Computed values

Formula & Symmetry & Method & Formation energy per atom [eV per atom] \\
\hline
PtAgCuAl5 & P3m1, #156 & OFR2 & -0.3 \\